First-principles data

According to PET-OMat-S (machine-learned potential), a La_Ba center (12-fold site) in Ba4As in R-3m, #166 (substitution level 1/28) has a substitution energy E_sub of 1.04 eV. At the PET-OMat-S (machine-learned potential) level, Zn substituting for Ir in Mn2IrCo2PtAl2 in P-4m2 (1 in 4) shows a substitution energy E_sub of 1.40 eV. At the MACE-MPA-0 (machine-learned potential) level, a Co_Te center (site 2 of 5) in Ga7Te10 in R32, #155 (substitution level 1/20) shows a substitution energy E_sub of 1.59 eV. According to HSE06 hybrid DFT, a Sb_Cd center in Mg2CdZnSe4 in P3m1, #156 (substitution level 1/4) has a substitution energy E_sub of 3.02 eV. At the vdW-DF-C09 level, a Nb_Hf center in ordered Hf0.75Ti0.25S2 in R-3m, #166 (substitution level 1/12) (remark: doubtful: it includes the strain energy of another functional's geometry) shows a substitution energy E_sub of 1.79 eV. According to BLYP, a P_O center in Ti6O in C2/m, #12 (substitution level 1/4) (remark: doubtful: it includes the strain energy of another functional's geometry) has a substitution energy E_sub of 4.92 eV. At the PET-OMat-S (machine-learned potential) level, a Ni_Cr center in AgCrTiS4 in P2/m, #10 (substitution level 1/4) shows a substitution energy E_sub of 1.40 eV. According to DFT (PBEsol), a Sn_Al center in SrInAlGe2 in P3m1, #156 (substitution level 1/9) has a substitution energy E_sub of 0.31 eV.